DFT results

* 2H-AlN, Cd incorporated on the Al sublattice, charge +1, spin 1, about C1 symmetry, nucleus: Cd with 4 N at 2.08 to 2.23 Å, part of the defect, 2.2 Å from the atom with the most spin: HSE (remark: the isotropic part lacks core polarization) isotropic ¹¹¹Cd hyperfine coupling a 523 MHz, axial ¹¹¹Cd hyperfine coupling b (A∥ = a + 2b) 26.0 MHz
* cubic GaP, Cd–H defect pair (Cd(Ga)–Hᵢ), charge -1, spin 1/2, about C3v symmetry, nucleus: Cd with 4 P at 2.50 to 2.68 Å, part of the defect, 4.18 Å from the atom with the most spin: HSE (remark: this charge is never the stable one; the isotropic part lacks core polarization) isotropic ¹¹¹Cd hyperfine coupling a -1228 MHz, axial ¹¹¹Cd hyperfine coupling b (A∥ = a + 2b) -56.6 MHz